Formula; System; Theory; Remark; Common logarithm of the reaction probability per surface collision from the gas phase at 300 °C, layer blocking not included
the reaction Ir(hfac)(CO)2* → Ir(CF3C(O)CC(CF3)O)(CO)2* + H* on Ir(111) precovered with 4.3 C2H5 per nm²; 1.61 nm² cell, hfac: hexafluoroacetylacetonate; harmonic transition-state theory on rev-vdW-DF2; "this method missed its lab check on clean surfaces' barriers; the barrier may be too high, as the path starts above the reactants' lowest state; any barrier to entering the layer is left out; may be too fast, as any rise to the separated fragments isn't counted"; -3.6
decomposition of surface-bound CH3OH to surface-bound CH3O and H on Mo(110) with 10.7 coadsorbed O atoms per nm²; 1.12 nm² cell; harmonic transition-state theory on RPBE//rev-vdW-DF2; "the layer has a lower arrangement that the search missed; any barrier to entering the layer is left out"; -7.8